According to HSE06, CuGeSb [P213] has a heat of formation of 0.2 eV per atom.

At the mBEEF level, NbPt [P4/mmm] shows a heat of formation of -0.8 eV per atom.

At the PBEsol level, Sc$_{3}$Te$_{2}$Se [P$\bar{3}$m1] shows a heat of formation of -1.3 eV per atom.

According to HSE06, MoNiSi2 [P4/nmm] (remark: doubtful: it includes the strain energy of another functional's geometry) has a heat of formation of -0.5 eV per atom.

According to HSE06, Pb$_{6}$ZnSTe$_{6}$ [R3m] has a heat of formation of -0.4 eV per atom.

According to HSE06, CaYRu$_{2}$Si$_{2}$ [P4mm] has a heat of formation of -0.9 eV per atom.

At the r2SCAN level, LiLaS$_{2}$ [R3m] shows a heat of formation of -2.0 eV per atom.

At the r2SCAN level, WPt$_{3}$Cu$_{2}$ [P4/mmm] shows a heat of formation of -0.2 eV per atom.